Calculated properties

Within rev-vdW-DF2, WOCl4(ads) → WOCl3(ads) + Cl(ads) on Si-terminated tetragonal WSi2(112) (remark: the barrier may be too low, as DFT didn't follow the whole path; the saddle is mainly another motion than the bond's breaking) is found to have a transition-state W–Cl bond length for the bond being broken of 3.79 Å, a ν‡ (magnitude of the imaginary frequency, fixed slab) of 13 1/cm, a net Bader charge of the adsorbate at the transition state of -1.83 e and a ΔZPE‡ (forward) of -0.01 eV. the reaction WCl* → W* + Cl* on W(110) was studied in rev-vdW-DF2, where its transition-state W–Cl bond length for the bond being broken equals 2.92 Å, its ν‡ (magnitude of the imaginary frequency, fixed slab) equals 116 1/cm, its net Bader charge of the adsorbate at the transition state equals -0.62 e and its ΔZPE‡ (forward) equals -0.01 eV.